SrAl2GeO6 in R-3 was studied in r2SCAN, where its formation energy equals -2.88 eV per atom.